First-principles data

Task: estimate the scalar-relativistic r2SCAN result for an isolated pair of neutral V and Cr atoms (lowest electronic state found).
Answer: highest occupied orbital energy (0.2 Å apart) -5.11 eV, highest occupied orbital energy (0.25 Å apart) -3.36 eV, highest occupied orbital energy (0.3 Å apart) -4.55 eV, highest occupied orbital energy (0.35 Å apart) -4.43 eV, highest occupied orbital energy (0.4 Å apart) -4.75 eV and highest occupied orbital energy (0.45 Å apart) -4.74 eV

Q: What does PBE0-D3(BJ) give for gaseous AlH2Cl?
A: The Al-Cl distance (centre to ligand) is 2.097 Å, the Al-H distance (centre to ligand) is 1.574 Å, the intrinsic atomic orbital charge on the central Al is 0.85 e and the Bader charge on the central Al is 2.27 e.